{"formula": "Cu2ZnSiO4", "sg": "C2/m", "xc": "PBEsol", "remark": "doubtful", "hole mass (harmonic mean over directions) [m_e]": 2.066}
{"formula": "rhombohedral Lu₄ZrTi₃O₁₄", "sg": "R-3m", "xc": "optB88-vdW", "remark": "doubtful", "hole mass (harmonic mean over directions) [m_e]": 1.382}
{"formula": "monoclinic K₂AuIBr₄", "sg": "C2/m", "xc": "HSE06", "remark": "doubtful", "hole mass (harmonic mean over directions) [m_e]": 0.275}
{"formula": "HgVO3", "sg": "P-1", "case": "sheet, 2 layers", "xc": "rVV10", "hole mass (harmonic mean over directions) [m_e]": 1.242}
{"formula": "orthorhombic AgCoCl₃", "sg": "Cmc2₁", "xc": "r2SCAN+D3(BJ)", "remark": "not the ground state", "hole mass (harmonic mean over directions) [m_e]": 2.195, "largest spin moment on one atom [μB]": 2.543}
{"formula": "GeSe", "sg": "R-3m", "case": "sheet, 2 layers", "xc": "LDA", "hole mass (harmonic mean over directions) [m_e]": 0.223}
{"formula": "SiP", "sg": "R3m", "case": "sheet, 1 layer", "xc": "LDA", "hole mass (harmonic mean over directions) [m_e]": 2.935}
{"formula": "orthorhombic Sr₂CdBiSb", "sg": "Cmc2₁", "xc": "GLLB-SC", "hole mass (harmonic mean over directions) [m_e]": 0.147}
{"formula": "monoclinic SrPb₂Te₂Se", "sg": "C2/m", "xc": "r²SCAN", "hole mass (harmonic mean over directions) [m_e]": 0.331, "energy of mixing from SrPb2Te3 and SrPb2Se3 in the P-3m1 structure [meV/atom]": 7.033}
{"formula": "monoclinic NaGeF₂Br", "sg": "P2₁/m", "xc": "TASK", "remark": "doubtful", "hole mass (harmonic mean over directions) [m_e]": 1.879}
{"formula": "MgCd2HgTe4", "sg": "R3m", "xc": "WC", "hole mass (harmonic mean over directions) [m_e]": 0.120}
{"formula": "trigonal Hf₂ZrS₃Se₃", "sg": "P31m", "case": "two-dimensional structure, 1L", "xc": "r2SCAN+D3(BJ)", "hole mass (harmonic mean over directions) [m_e]": 0.226}
{"formula": "cubic CsKPdH₆", "sg": "F-43m", "xc": "r²SCAN", "remark": "doubtful", "hole mass (harmonic mean over directions) [m_e]": 2.339}
{"formula": "rhombohedral KLaSSe", "sg": "R3m", "xc": "r²SCAN", "hole mass (harmonic mean over directions) [m_e]": 0.800}
{"formula": "BaSrNiMoO6", "sg": "F-43m", "xc": "PBEsol", "remark": "doubtful", "hole mass (harmonic mean over directions) [m_e]": 0.691}
{"formula": "trigonal Rb₂YScS₄", "sg": "P-3m1", "xc": "r2SCAN+D3(BJ)-ATM", "hole mass (harmonic mean over directions) [m_e]": 0.676}